orthorhombic palladium copper telluride Pd6Cu5Te (space group Immm) by r2SCAN meta-GGA -> average Bader volume per Pd atom 15.8 Å³, average Bader volume per Cu atom 11.3 Å³, average Bader volume per Te atom 17.9 Å³
orthorhombic lutetium plutonium oxide LuPu2O6 (space group Immm) by r²SCAN+U -> total solar absorptance of an opaque surface 79 %, T_vis of a 10 nm film 72 %, average interband dielectric loss factor ε″ over the 800–2500 nm band 2.4